Simulation summary

crystal; case; theory; ⁷⁵As nuclear quadrupole coupling constant [MHz]; atomic spin population (Voronoi partitioning) [electrons]
GaAs; iron in an interstitial position (Fe_i), charge +2, spin 2, about C3v symmetry, nucleus: As with 4 Ga at 2.43 to 2.46 Å, 4.7 Å from the atom with the most spin, mean of 3 alike; PBEsol on HSE06 geometries; 16.3; 0.016